Simulation summary

When MgNa₂Se₄Sn (I-4) (at the lattice parameters of MgAg₂SnSe₄) is calculated with r2SCAN+SOC, the calculated electronic band gap is 2.44 eV.
We ran PBEsol on BrHOPb (P6₃mc) and found that its bulk modulus is 41 GPa.
We ran LDA (VWN) on AlMg₂Si₂ (Immm) and found that its calculated electronic band gap is 0.00 eV.
We ran PBEsol on Pb₃S₂Sn₃Te₄ (P4mm) and found that its a is 4.406 Å, its c-axis length is 18.52 Å, its D_calc is 7.170 g/cm^3 and its mean nearest-neighbour (NN) spacing is 2.977 Å.
When PdPtBi2O8 (P2/m) (+1% biaxial strain in the (100) plane) is calculated with PBEsol, the d_max from O to its first coordination shell is 2.380 Å and the relative change in the (100) interplanar spacing is -1.429 %.
We ran PBEsol on CuLi₂PS₄ (I-42m) and found that its median optical excitation energy is 5.514 eV.
When Ni₃Pt (I4/mmm) (in the ferromagnetic phase) is calculated with LDA (remark: doubtful: it includes the strain energy of another functional's geometry), the ΔE_f is -0.03 eV/atom.
When Mo₃S₅Se (R3) is calculated with rev-vdW-DF2, the ΔE_f is -0.78 eV/atom.
We ran HISS on MgNi₈ (I4/mmm) (remark: doubtful) and found that its volume per atom is 12.6 Å^3/atom.
When ClH (I4mm) (at p = 1.5 GPa) is calculated with rev-vdW-DF2, the bulk modulus is 15 GPa. In the lab, ClH (solid) at ambient pressure shows a bulk modulus of 0.79 GPa.
We ran HSE06 on wolframite-type InNbO₄ (under uniaxial strain of +0.5% in the [010] direction) and found that its photon energy at which the absorption coefficient reaches 10 μm⁻¹ is 5.210 eV, its reflectance R at λ = 589 nm is 13.48 %, its refractive index at a wavelength of 589 nm is 2.160, its absorption index k at 589 nm is 0.000, its refractive index at a wavelength of 193 nm is 2.578 and its absorption index k at 193 nm is 1.456.
When Zn2Zr3O8 (C2/m) is calculated with r²SCAN, the mean Zn-site bond distance (CN = 6) is 2.290 Å.
We ran PBEsol+D3(BJ) on GaGeKO₄ (I-4) and found that its lowest optical-branch frequency at the BZ center (negative for an imaginary mode) is 138.9 cm-1.
We ran HSE06 on cubic antiperovskite Ca₃GeO (biaxially strained by +3% in the (001) plane) (remark: doubtful) and found that its median optical excitation energy is 3.413 eV.
We ran PET-MAD-S 1.6 (machine-learned potential) on MoPt₄ (I4/mmm) and found that its bulk modulus is 228 GPa.
We ran WC on HgTl2PbBr4 (C2/m) (-0.5% biaxial strain in the (100) plane) and found that its reciprocal of the direction-averaged inverse hole effective mass is 0.470 m_0.